AuRh7 [No. 225], +2.4% uniaxial strain along [110] | r2SCAN+rVV10 | density of electronic states g(E) within roughly 0.2 eV on either side of the Fermi level 1.594 states/eV per atom | E_strain 7.816 meV/atom | uniaxial stress (tension positive) 7.161 GPa
FeRh4AgGa2 [P4/mmm] | PBEsol | unit-cell parameter a 4.212 angstrom | c 6.195 angstrom | crystal density 10.80 g/cm^3 | ⟨d_NN⟩ 2.588 angstrom
In2GaBSb4 [No. 121] | AM05 (remark: doubtful: it includes the strain energy of another functional's geometry) | enthalpy of formation 0.12 eV atom⁻¹
ordered Sr0.5Ca0.5O [No. 166], -1% biaxial strain in the (0001) plane | r2SCANh | computed band gap 4.71 eV
ordered AlSb0.6As0.4 [No. 5] | r2SCAN | speed of sound (longitudinal, polycrystalline) 5.265 km s⁻¹ | transverse acoustic velocity v_T in polycrystalline form 3.019 km s⁻¹ | Debye temperature from elastic constants 334.1 K
C11H12FIN4O3 [No. 1], at 2 GPa | optB86b-vdW | m_h* (harmonic average over directions) 1.947 m0
AgAu2InSb2 [No. 115] | SevenNet-0 (machine-learned potential) (remark: doubtful: it relaxed to a cell whose proportions differ from the given one's by over 8%) | enthalpy of formation -0.09 eV atom⁻¹
Ni7Zn3 [C2/m], spins alternating (010) planes | HSE06 | computed band gap 0.00 eV
Ba4MgCr5O15 [No. 10] | PBE+U | unit-cell parameter a 8.780 angstrom | b-axis length 3.901 angstrom | c 8.919 angstrom | β angle of the conventional unit cell 92.30 deg
SnH2F2 [No. 15], at 2 GPa | HSE06+D3 (remark: doubtful: it relaxed to a cell whose proportions differ from the given one's by over 8%) | volume 11.8 Å³/atom
Nb4Ru4CN3 [No. 2] | PET-MAD-S 1.6 (machine-learned potential) | volume 12.1 Å³/atom
Ga4N2PSb [No. 160] | rev-vdW-DF2 | computed band gap 0.00 eV